OH-terminated α-cristobalite SiO2(101), 4.9 single SiOH/nm², reaction Hf-O-H* + SiCl4 → Hf-O-SiCl3* + HCl (next cycle's ligand exchange; following O-H* + HfCl4 → O-HfCl3* + HCl and then O-HfCl3* + H2O → O-HfCl2(OH)* + HCl and then O-HfCl2(OH)* + H2O → O-HfCl(OH)2* + HCl and then O-HfCl(OH)2* + H2O → O-Hf(OH)3* + HCl; the grafted Hf is bonded to one O and one OH of the surface), surface supercell of 1.63 nm² by transition-state theory on RPBE//r2SCAN+rVV10 (remark: r2SCAN+rVV10 missed its lab check on barriers; this method's largest rise lies between other states) => base-10 logarithm of the per-site rate (s⁻¹, per free site) of barrier crossing from the gas at 1 Torr and 100 °C -10.1, base-10 logarithm of the per-site rate (s⁻¹, per free site) of barrier crossing from the gas at 1 Torr and 200 °C -7.8, base-10 logarithm of the per-site rate (s⁻¹, per free site) of barrier crossing from the gas at 1 Torr and 300 °C -6.3, base-10 logarithm of the per-site rate (s⁻¹, per free site) of barrier crossing from the gas at 1 Torr and 400 °C -5.2
Ge(111) with a single hydrogen atom chemisorbed on each first-layer germanium atom, etch step (*Ge)Ge(OH)3 + H2O(g) → *GeH + Ge(OH)4(g) (H2O breaking the last Ge-Ge back bond), in-plane cell area of 1.25 nm² by transition-state theory on RPBE//r2SCAN+rVV10 (remark: r2SCAN+rVV10 missed its lab check on barriers) => log10 reaction rate (s⁻¹ per free site, from gas, 1 Torr, 25 °C) -23.6, log10 reaction rate (s⁻¹ per free site, from gas, 1 Torr, 250 °C) -12.6, log10 reaction rate (s⁻¹ per free site, from gas, 1 Torr, 600 °C) -6.7, log10 of the rate constant in s⁻¹ for reaction from the adsorbed state at 25 °C -15.2